Computed values

With HSE, we obtain for the (100) surface of BaZnO2 (space group Pnma) (14.9 Å film) a ⟨dNN⟩ of 2.073 angstrom, an extent of the slab's atomic coordinates along the surface normal of 13.88 angstrom and a shortest interatomic distance d_min of 1.804 angstrom.
With r²SCAN, we obtain for W6V5Ta(001) (space group Immm, #71) (film thickness 6.5 Å) a ⟨dNN⟩ of 2.647 angstrom, an extent of the slab's atomic coordinates along the surface normal of 4.387 angstrom and a shortest interatomic distance d_min of 2.603 angstrom.